DFT results

DFT-r2SCAN gives tetragonal MnWYSi2 [I-4m2, no. 119] a magnetization of 0.35 T and a spin polarisation at the Fermi level of 8 %. r²SCAN shifted to the HSE06 gap + SOC predicts that K2GaSbBr6 [R3] has a n(0) of 2.37, an electronic dielectric constant of 5.63, an index of refraction n for 589 nm light of 2.91, a double refraction at long wavelengths of 0.028, a birefringence at a wavelength of 589 nm of 0.027 and a lowest photon energy with direct absorption coefficient α_dir ≥ 1 μm⁻¹ of 1.25 eV. DFT-r2SCAN predicts that Mg2Ni2Zn [Immm] has a reflectance (λ = 450 nm) of 49 %, a reflectance (λ = 550 nm) of 59 %, a reflectance (λ = 633 nm) of 61 % and a reflectance (λ = 650 nm) of 62 %. r²SCAN+rVV10 predicts that trigonal Zn4CdTe5 [P3m1, no. 156] has a stiffness coefficient c11 of 78.8 GPa, a stiffness coefficient c12 of 36.9 GPa, a stiffness coefficient c13 of 28.5 GPa, a stiffness coefficient c33 of 99.9 GPa, a stiffness coefficient c44 of 17.2 GPa and a stiffness coefficient c14 of 0.1 GPa. DFT-r2SCAN gives tetragonal Pd4MgCa3 [P4/mmm, no. 123] a reflectance (λ = 450 nm) of 50 %, a reflectance (λ = 550 nm) of 63 %, a reflectance (λ = 633 nm) of 73 % and a reflectance (λ = 650 nm) of 73 %. DFT-r2SCAN predicts that monoclinic Fe2As3Se [Pm, no. 6] has a formation energy from the elements of -0.18 eV/atom. r²SCAN+rVV10 predicts that Cs2Ho2PuSe6 [C2/m] has a total magnetization excluding 4f moments of 0.00 μB per formula unit. DFT-r2SCAN predicts that monoclinic BiCmO3 [C2/m, no. 12] has a formation energy from the elements of -2.39 eV/atom.